## silver titanyl phosphate (space group C2/c)
r2SCAN results
stiffness matrix element C46: 12.0 GPa